{"formula": "VCuPd2", "sg": "P4/mmm", "xc": "vdW-DF3-opt2", "volume [Å³ per atom]": 14}
{"formula": "HfN2Nb", "sg": "#164", "xc": "SevenNet-0 (machine-learned potential)", "remark": "without LO-TO splitting", "highest zone-center phonon [cm⁻¹]": 590}